DFT results

4H-SiC in No. 186, Cr$_\text{C}$ defect, 4H structure, Cr relaxed from the quasi-cubic C site to an interstitial-like position next to the vacancy, defect charge +1, 3 unpaired spins by HSE (remark: from a small supercell, whose images affect the defect strongly) => on-site force constant of Cr (softest direction) 14.5 eV/Å², on-site force constant of Cr (intermediate direction) 27.4 eV/Å², on-site force constant of Cr (stiffest direction) 27.5 eV/Å²
ZnInGaO$_4$ in No. 160, Cr$_\text{Zn}$ defect, ordered approximant, q = +2 defect with 2 unpaired e⁻ by r²SCAN => on-site force constant of Cr (softest direction) 20.1 eV/Å², on-site force constant of Cr (intermediate direction) 34.3 eV/Å², on-site force constant of Cr (stiffest direction) 34.3 eV/Å²
zinc-blende BP, Cr$_\text{B}$ defect, neutral defect with 3 unpaired electrons by r²SCAN (remark: rough, as its electronic state depends on the k-points) => on-site force constant of Cr (softest direction) 15.8 eV/Å², on-site force constant of Cr (intermediate direction) 15.8 eV/Å², on-site force constant of Cr (stiffest direction) 24.2 eV/Å²
cubic BAs in No. 216, Cr$_\text{i}$ defect, neutral charge state by GGA-PBEsol (remark: from a small supercell, whose images affect the defect strongly) => on-site force constant of Cr (in any direction) 19.0 eV/Å²
wurtzite BeO, Cr$_\text{Be}$ defect, q = -1, 5 unpaired spins by GGA-PBEsol => on-site force constant of Cr (softest direction) 11.8 eV/Å², on-site force constant of Cr (intermediate direction) 11.8 eV/Å², on-site force constant of Cr (stiffest direction) 15.9 eV/Å²
zinc-blende GeSi, Cr$_\text{Ge}$ defect, ordered supercell, q = 0, 2 unpaired spins by HSE (remark: from a small supercell, whose images affect the defect strongly) => on-site force constant of Cr (in any direction) 9.9 eV/Å²
diamond (C), Cr$_\text{C}$ defect, neutral defect with 2 unpaired electrons by r²SCAN => on-site force constant of Cr (in any direction) 38.4 eV/Å²